Calculated properties

Sn2SSe (No. 166), (11-20) facet, thickness t = 6.2 Å by r2SCAN => calculated band gap 0.0 eV
yttrium indium nitride (YInN2) (No. 141), (001) facet, thickness t = 11.6 Å by PBEsol => conduction band minimum below the vacuum level 3.8 eV